First-principles data

Task: estimate the r²SCAN+U result for triclinic MgCoO(PO₄) [P-1].
Answer: elastic stiffness constant C44 82.3 GPa, elastic stiffness constant C55 75.5 GPa, elastic stiffness constant C66 63.3 GPa, elastic stiffness constant C14 4.9 GPa, elastic stiffness constant C15 -7.8 GPa and elastic stiffness constant C16 -13.5 GPa

Q: What does r2SCAN give for hexagonal TiMoGaC [P6₃mc]?
A: The elastic stiffness constant C11 is 337 GPa, the elastic stiffness constant C12 is 85.1 GPa, the elastic stiffness constant C13 is 123 GPa, the elastic stiffness constant C33 is 308 GPa and the elastic stiffness constant C44 is 137 GPa.